Simulation summary

DFT (r2SCAN) run on bcc Mo Σ9(114)[1-10] symmetric tilt grain boundary containing interstitial C, GB area per C atom 0.21 nm², pulled perpendicular to the GB at 0 K with Poisson contraction suppressed, GBs spaced 14 Å apart in a 36-site bicrystal of minimum transverse size 4.5 Å (remark: not checked against measurements; usually a few % past an instability) finished: ideal tensile strength σ_max (peak normal stress) = 38.3 GPa
DFT (r2SCAN) run on Si [#227], under [221] uniaxial tensile stress (remark: this method missed its lab check) finished: ideal tensile strength (ITS, first local maximum in true stress) = 22.2 GPa, ideal strength to Young's modulus ratio = 0.121
DFT-PBEsol run on GaN [#186], ordered alloy with aluminum at a site fraction x = 1/2 on the gallium sublattice, B4 parent lattice, cell formula GaAlN2, cell symmetry P3m1, total charge 0, complete (0001) planes of Al, [0001] tensile test under uniaxial stress conditions (remark: not checked against measurements; earlier instabilities weren't tested) finished: ideal tensile strength (ITS, first local maximum in true stress) = 37.1 GPa, engineering tensile strain at peak stress = 15 %, change in ideal tensile strength relative to the pure host = 10.4 %
DFT (r2SCAN) run on MoP [#187], structure type WC, tensile axis ∥ [10-10], other σ_ij = 0 (remark: this method missed its lab check) finished: ideal tensile strength (ITS, first local maximum in true stress) = 32.8 GPa, ideal strength to Young's modulus ratio = 0.108
DFT (r2SCAN) run on Al [#225], under [110] uniaxial tensile stress (remark: this method missed its lab check) finished: ideal tensile strength (ITS, first local maximum in true stress) = 6.28 GPa, ideal strength to Young's modulus ratio = 0.054
RPBE run on In [I4/mmm], body-centred tetragonal structure, in tension along [110], other stresses relaxed (remark: the same calculation in r2SCAN missed its lab check; in r2SCAN the structure is unstable, or nearly so, even before it's strained; the functionals may not fail in the same way; earlier instabilities weren't tested; the crystal gives way abruptly) finished: ideal tensile strength (ITS, first local maximum in true stress) = 2.12 GPa
RPBE run on MoSi2 [#139], C11b-type, stress-relaxed [001] tensile test, constant hydrostatic P = 4 GPa, stress and strain referenced to the unstretched crystal at P (remark: not checked against measurements; in r2SCAN an instability sets in before the peak) finished: ideal tensile strength (ITS, first local maximum in true stress) = 36.8 GPa, engineering tensile strain at peak stress = 20 %
DFT-PBEsol run on AlN [#186], wurtzite phase, tensile loading in the [0001] direction under 4 GPa constant confining pressure, remaining stresses relaxed, stress and strain measured from the hydrostatically compressed state (remark: not checked against measurements) finished: ideal tensile strength (ITS, first local maximum in true stress) = 46.2 GPa, engineering tensile strain at peak stress = 17.5 %